Simulation summary

At the r²SCAN on an unrelaxed geometry taken from a crystal level, gaseous Fe3(CO)9S2 (from the crystal with space group P-1, 2 formula units per primitive cell) shows a S = 7 − S = 0 energy difference of 1583 kJ/mol.